Simulation summary

B2 Co1 Ir1 Sr1 in I4̄m2, No. 119 by HSE12s => bulk modulus K 104 GPa